DFT results

formula, system, functional, remark, "log10 k_−1 (k_−1 in s⁻¹, reverse step, ZPE-corrected) at 125 °C", "log10 k_−1 (k_−1 in s⁻¹, reverse step, ZPE-corrected) at 400 °C"
Si dangling bond back-bonded to three Si atoms near the SiO₂/Si(001) interface (model 3), "0.8 Å into the Si from interface 2, total charge 0, reaction: Si• + NH3 → Si-NH2 + H", RPBE + transition-state theory with a kT/h prefactor, "one path at one site in one model; the bonds that change differ from those named; the released atom ends up bonded, not free; the products have a lower arrangement; not checked against measurements", 6.5, 9.4